Calculated properties

SrCuSi in P63/mmc | r2SCAN meta-GGA | interband ε2 (0.5 eV): 1.3 | interband ε2 (0.75 eV): 4.6 | interband ε2 (1 eV): 23 | interband ε2 (1.25 eV): 31 | interband ε2 (1.5 eV): 17 | interband ε2 (2 eV): 7.3
Ca4LaAg5 in P4/mmm | r2SCAN meta-GGA | interband ε2 (0.5 eV): 77 | interband ε2 (0.75 eV): 31 | interband ε2 (1 eV): 14 | interband ε2 (1.25 eV): 9.4 | interband ε2 (1.5 eV): 8.5 | interband ε2 (2 eV): 9.0